α-AlF3 [R-3c], In on Al's site / r2SCAN with HSE06 band edges (remark: a charge may not be stable; the host's gap may be too narrow) / (0/-) thermodynamic transition level above the valence band edge 9.14 eV / (0/-) thermodynamic transition level below the conduction band edge 1.37 eV / (-/2-) thermodynamic transition level above the valence band edge 9.30 eV / (-/2-) thermodynamic transition level below the conduction band edge 1.21 eV
CN-for-S substitution in a suspended 2H-MoS2 monolayer / dielectric-dependent range-separated hybrid r2SCAN (remark: such values missed their lab check) / (+/0) thermodynamic transition level above the valence band edge 1.10 eV / (+/0) thermodynamic transition level below the conduction band edge 1.65 eV / ε(+1/0) vs. vacuum -5.56 eV / (0/-) thermodynamic transition level above the valence band edge 2.07 eV / (0/-) thermodynamic transition level below the conduction band edge 0.69 eV / ε(0/-1) vs. vacuum -4.59 eV